crystal, space group, case, functional, remark, formation energy [eV], measured
monoclinic In7AlAs6Sb2, Pm, "neutral indium-site vacancy (site 1 of 7), 32-atom cell, from the pure elements", PET-MAD-S 1.6 (machine-learned potential), -, 3.63, -
triclinic CsSb2S4, P-1, "neutral cesium-site vacancy, 28-atom cell, from the pure elements", r2SCAN, doubtful: it includes the strain energy of another functional's geometry, 3.63, -
rhombohedral yttrium indium nitride YInN2, R-3m, "neutral nitrogen-site vacancy, 28-atom cell, from the pure elements", PBEsol, -, 3.01, -
monoclinic Pt3TeSSe4, Cm, "neutral sulfur-on-selenium antisite (site 2 of 4), 27-atom cell, from the pure elements", PBEsol, -, -0.02, -
cubic gallium phosphide, -, "neutral gallium-site vacancy, 32-atom cell, Ga-rich", AM05, doubtful: it includes the strain energy of another functional's geometry, 4.46, -
2H-molybdenum disulphide, -, "neutral sulfur interstitial, under +0.75% of biaxial strain in the (0001) plane, 24-atom cell, Mo-rich", LDA, -, 4.19, -
tetragonal silicon (Si), I41/amd, "neutral silicon vacancy, under -0.8% of biaxial strain in the (001) plane, 32-atom cell, from the pure elements", SevenNet-l3i5 (machine-learned potential), -, 2.09, Si (Fd-3m): vacancy formation energy = 3.6 eV (EPR)
trigonal NbWS2Se2, P3m1, "neutral sulfur-site vacancy (next to 3 W), 24-atom cell, from the pure elements", PBEsol, doubtful: it includes the strain energy of another functional's geometry, 3.77, -